Formula  System  Theory  Zero-point correction to the adsorption energy before reaction [eV]  Zero-point correction to the reaction energy (from the separated reactants to the separated products) [eV]
α-cristobalite SiO₂(101) with 4.9 Q3 silanols (single Si-OH) per nm²  reaction O-Cu(hfac)* + HCOOH → O-Cu(O2CH)* + Hhfac (co-reactant's ligand exchange; following O-H* + Cu(hfac)2 → O-Cu(hfac)* + Hhfac; the grafted Cu is bonded to one O of the surface), 1.63 nm² supercell  r2SCAN+rVV10  0.01  0.00